Simulation summary

Q: What does r²SCAN+rVV10 give for tetragonal (P4mm) BaTiO$_3$(001) sandwiched between short-circuited Pt(001) electrodes (N = 17 cation planes, BaO-terminated, fcc Pt with the film's in-plane lattice constant, sharp-interface single-domain model, La on all terminal cation sites of the top interface, P oriented from the top interface toward the bottom) (remark: the same calculation in HSE06 missed its lab check)?
A: The electron SBH at the interface on the tail side of the polarization vector is 1.02 eV, the n-type Schottky barrier with polarisation pointing towards the interface is 1.23 eV, the E$_F$ − E$_V$ at the interface that the polarisation points away from is 1.22 eV and the Φ$_p$ (P pointing toward the interface) is 1.00 eV.